Simulation summary

| formula | space group | case | measured | method | remark | result |
|---|---|---|---|---|---|---|
| 2H-silicon carbide | - | (0001) biaxial strain, ε_∥ = +1.5% | unstrained SiC (2H, P63mc): band gap = 3.3 eV (indirect) | r²SCAN | - | theoretical widest gap near the Fermi level 2.825 eV; theoretical gap between filled and empty levels 2.825 eV |
| In4SbAsP2 | P-42m, tetragonal | - | - | PET-OMAD-S (machine-learned potential) | - | formation energy -0.14 eV/atom |
| β-silicon nitride | - | S incorporated on the N sublattice (S_{N}) (site 1 of 2), 1/16 substitution | - | SevenNet-0+D3(BJ) (machine-learned potential) | - | substitution energy 3.29 eV |
| SnSeS | Imma, orthorhombic | (110) face, thickness t = 10.8 Å | - | HSE06@PBE | - | theoretical smallest direct gap 1.290 eV |
| In2AlSbAs2 | P3m1, trigonal | (11-20) face, thickness t = 4.4 Å | - | GGA-PBE | - | mean distance to the nearest neighbour 2.567 Å; distance between the film's outermost nuclei 3.268 Å; shortest distance between two atoms 2.429 Å |
| stannite copper cadmium tin selenide | - | - | band gap = 0.9 eV | B3LYP | doubtful | theoretical widest gap near the Fermi level 0.829 eV |
| LaY3Al8 | P-4m2, tetragonal | neutral vacant Y site (Va_{Y}) (next to 12 Al and 4 Y), 24-atom supercell, referenced to the pure elements | - | GGA-PBEsol | doubtful: it includes the strain energy of another functional's geometry | formation energy 2.52 eV |
| TiVO4 | P-421m | (100) surface, 9.2 Å film | - | GGA-PBE | - | largest spin moment on one atom 1.406 μB |
| BiSb3SeTe5 | Cm, monoclinic | isolated sheet, layer count 2 | - | PBE+D3(BJ) | - | electron affinity 4.40 eV |
| YScAlN3 | C2/m, monoclinic | - | - | PET-OMat-S (machine-learned potential) | - | volume 11.6 Å³/atom |
| Sn2Si3C2Ge3 | Cm, monoclinic | neutral Ge on the Sn site (Ge_{Sn}) (4-fold site), 30-atom simulation cell | - | LDA | - | mean outward shift of the defect site's first shell of neighbours -0.163 Å; largest shift of a host atom 0.163 Å |
| FeCoNi2 | P4mm, tetragonal | (110) face, thickness t = 5.2 Å | - | GGA-PBEsol | - | mean distance to the nearest neighbour 2.413 Å; distance between the film's outermost nuclei 3.506 Å; shortest distance between two atoms 2.392 Å |
| zincblende indium phosphide | F-43m, cubic | - | bulk modulus = 72.47 GPa | GFN1-xTB (tight binding) | - | bulk modulus 68 GPa |
| CoCu | P-3m1, trigonal | Ag incorporated on the Cu sublattice (Ag_{Cu}) (next to 3 Co and 9 Cu), 16.7% Ag-doped | - | GGA-PBE | - | density of states within about 0.4 eV of the Fermi level 0.777 states/eV per atom; spin polarisation near the Fermi level -58.01 %; net spin moment of the cell 9.99 μB; largest spin moment on one atom 1.764 μB |
| Ti2NbCN2 | P-3m1, trigonal | (10-10) face, thickness t = 7.9 Å | - | PET-MAD-S 1.6 (machine-learned potential) | - | surface energy 2.90 J/m2 |
| alpha-lithium oxide | - | (111) face, thickness t = 13.2 Å | - | MS2 | - | ionization energy 4.00 eV |
| B3AlP4 | P-4m2 | - | - | GGA-PBEsol | - | lattice constant a 3.323 Å; lattice constant c 9.782 Å |
| zinc-blende CdTe | F-43m | (110) surface, 9.3 Å film | bulk CdTe (sphalerite, F-43m): band gap = 1.5 eV (at Γ) | HSE | - | theoretical band gap 2.12 eV |
| monoclinic hafnium oxide | P21/c, monoclinic | (001) face, thickness t = 7.8 Å | HfO2 (phase not stated): electron affinity = 2.5 eV | AM05 | - | electron affinity 2.79 eV |
| Sr2HfZrO6 | I4/m, tetragonal | K incorporated on the Sr sublattice (K_{Sr}), 1/8 substitution | - | PET-OMat-S (machine-learned potential) | - | substitution energy 3.39 eV |
| SrZn2Sb2 | P-3m1, trigonal | (11-20) face, thickness t = 6.7 Å | - | GGA-PBEsol | - | electron affinity 3.34 eV |
| GaAl4P5 | I-4m2 | (100) surface, 5.8 Å film | - | revPBE+D3(BJ) | - | ionization energy 5.51 eV |
| HfMoN2 | P-6m2 | neutral Mo vacancy, 32-atom cell, from the pure elements | - | LDA | doubtful: it includes the strain energy of another functional's geometry | formation energy 0.49 eV |
| Al3GaSb3Bi | Pmm2 | neutral Sb-on-Ga antisite, 32-atom cell | - | GGA-PBEsol | - | net spin moment of the cell 0.000 μB; largest spin moment on one atom 0.000 μB |
| CoNiSi4 | P4/mmm, tetragonal | (101) face, thickness t = 12.3 Å | - | PET-MAD-S 1.6 (machine-learned potential) | - | surface energy 1.46 J/m2 |
| Ag4Al | R-3m, rhombohedral | - | - | GGA-PBEsol | - | density of states within about 0.4 eV of the Fermi level 0.284 states/eV per atom |
| SnS2 | - | sheet | - | HSE06@PBE | - | theoretical widest gap near the Fermi level 2.418 eV; theoretical gap between filled and empty levels 2.418 eV |
| Ba2PCl | R-3m, rhombohedral | (11-20) face, thickness t = 9.1 Å | - | LDA | - | ionization energy 3.20 eV |
| cubic aluminum nitride | F-43m, cubic | (110) face, thickness t = 13.8 Å | AlN (P63mc): ionisation energy = 9.5 eV (air-exposed epitaxial film, unchanged after sputter and anneal, synchrotron ARUPS) | r²SCAN | - | ionization energy 5.79 eV |
| GaP | P3m1 | Hg substituting for Ga, 1 in 18 | - | GGA-PBEsol | - | lattice constant a 3.844 Å; lattice constant c 6.339 Å; mean distance from the doped site to its 4 nearest neighbours 2.481 Å; change in volume per atom 0.987 % |
| Li4BrCl3 | Pm-3m, cubic | - | - | r²SCAN | - | highest zone-centre vibration of the computed cell 293.7 cm⁻¹; energy of mixing from LiCl and LiBr in the Fm-3m structure 12.58 meV/atom |
| NbW2MoS8 | Pmm2, orthorhombic | - | - | r²SCAN+D3(BJ) | - | lattice constant a 3.212 Å; lattice constant b 12.23 Å; lattice constant c 5.572 Å |